Calculated properties

We ran r²SCAN-L on the neutral Mg_{La} defect in LaMg6Ca in P-6m2 (48-atom cell, from the pure elements) (remark: doubtful: it includes the strain energy of another functional's geometry) and found that its energy of formation is 0.6 eV.